Calculated properties

Formula & Symmetry & Functional & Average Bader charge of K [e] & Average Bader charge of H [e] & Average Bader charge of S [e] & Average Bader charge of O [e] & Average Bader charge of F [e] \\
\hline
K$_{3}$(HF)$_{2}$(HSO$_{4}$)(SO$_{4}$) & No. 5 & r²SCAN & 0.90 & 0.71 & 4.05 & -1.42 & -0.80 \\